DFT results

r2SCAN gives Co2O3 in R-3c a net magnetic moment of 0.0 μB/atom.

r²SCAN+rVV10 gives TcIn23As7Te24Se in Cm a net magnetic moment of 0.0 μB/atom.

r2SCAN predicts that the Sc-Zr-Nb-Al compound ScZrNbAl3 in R3m has a net magnetic moment of 0.0 μB/atom.

r²SCANh predicts that strontium beryllium zinc arsenide (Sr3Be5ZnAs6) in P31m has a net magnetic moment of 0.0 μB/atom.

r2SCAN predicts that the Cu-Ag compound CuAg5 in P4/mmm has a net magnetic moment of 0.0 μB/atom.

r2SCAN gives Tl2Si4O9 in P6_3/m a net magnetic moment of 0.0 μB/atom.

r2SCAN predicts that barium iridium oxide (Ba4Ir9O27) in P-3m1 (remark: the magnetic order is undecided) has a net magnetic moment of 0.0 μB/atom.

r²SCAN+rVV10 predicts that Hg6SiAs2S2F6 in P3m1 has a net magnetic moment of 0.0 μB/atom.

r²SCAN0 gives Sc5Lu5CaSiO18 in Pmc2_1 a net magnetic moment of 0.0 μB/atom.

r2SCAN gives InBeGeN3 in Cc a net magnetic moment of 0.0 μB/atom.

r2SCAN predicts that Ho2AcO9H9 in P6_3/m (remark: 4f moments left out) has a net magnetic moment of 0.0 μB/atom.

r2SCAN gives samarium zirconium nitride (SmZr2N3) in C2/m (remark: 4f moments left out) a net magnetic moment of 0.0 μB/atom.

r²SCANh predicts that uranium tungsten nitride (UW23N48) in C222 has a net magnetic moment of 0.0 μB/atom.

r²SCAN+rVV10 gives Cd5O10P2 in P2_1/c a net magnetic moment of 0.0 μB/atom.

r2SCAN gives barium copper aluminum silicide (Ba2Cu4AlSi) in P-3m1 a net magnetic moment of 0.0 μB/atom.

r²SCAN+U predicts that actinium magnesium oxide (Ac2Mg2O5) in Ima2 has a net magnetic moment of 0.0 μB/atom.

r2SCAN gives ordered Na0.5Li0.5AlO2 in P2/m a net magnetic moment of 0.0 μB/atom.

r²SCAN+rVV10 gives In4Ga3O13As in R-3 a net magnetic moment of 0.0 μB/atom.

r2SCAN predicts that silver fluoride (Ag3F2) in P6_3/mmc has a net magnetic moment of 0.0 μB/atom.

r2SCAN predicts that Sb2Si2O7 in C2/m has a net magnetic moment of 0.0 μB/atom.

r²SCAN+rVV10 predicts that Mg6GeTe8 in P-42m has a net magnetic moment of 0.0 μB/atom.

r2SCAN predicts that ordered Mg0.8Zn0.2O in P-1 has a net magnetic moment of 0.0 μB/atom.

r2SCAN gives ZrSr2SiO6 in Fm-3m a net magnetic moment of 0.0 μB/atom.

r2SCAN predicts that strontium hafnium fluoride (SrHfF6) in Fm-3m has a net magnetic moment of 0.0 μB/atom.